{"formula": "Ta2V2Rh3Pd9", "sg": "P-6m2, No. 187", "xc": "DFT (PBE)", "largest spin moment on one atom [μB]": 0.870}
{"formula": "MgZnW2O8", "sg": "P2", "case": "-2.4% uniaxial strain along [001]", "xc": "DFT (PBEsol)", "longest distance from Zn to its first shell of neighbours [Å]": 2.214, "mean transverse strain [%]": 0.801}
{"formula": "MnFe2Co2Ni7", "sg": "P-4m2, No. 115", "xc": "DFT (LDA)", "density of states within about 0.4 eV of the Fermi level [states/eV per atom]": 1.040, "spin polarisation near the Fermi level [%]": -18.21, "largest spin moment on one atom [μB]": 2.681}
{"formula": "CaSnNCl", "sg": "R3m, No. 160", "case": "in the unit cell of PbSnNCl", "xc": "DFT (PBEsol)", "mean distance to the nearest neighbour [Å]": 2.505, "mean distance from the Ca site to its 6 nearest neighbours [Å]": 2.589}
{"formula": "L1₀-ordered AuAg", "case": "under biaxial strain of +0.5% in the (100) plane", "xc": "DFT (PBE)", "volume [Å³ per atom]": 17.9}
{"formula": "PdMnBO4", "sg": "Pnma, No. 62", "xc": "PBE+U", "lattice constant a [Å]": 7.065, "lattice constant b [Å]": 6.247, "lattice constant c [Å]": 8.675}
{"formula": "Sc2InN3", "sg": "C2/m", "case": "+1.6% biaxial strain in the (001) plane", "xc": "DFT (LDA)", "theoretical smallest direct gap [eV]": 1.069}
{"formula": "VSiC2", "sg": "P63mc, No. 186", "xc": "AM05", "density of states within about 0.2 eV of the Fermi level [states/eV per atom]": 0.542}